{"formula": "Ba₂CuIrO₂S₄", "sg": "C2/m", "xc": "GGA-PBEsol", "remark": "doubtful: the cell and its end members may not have kept one structure", "ΔE_mix vs. I4/m Ba₂IrCuO₆ and I4/m Ba₂IrCuS₆ [meV/atom]": 36.30}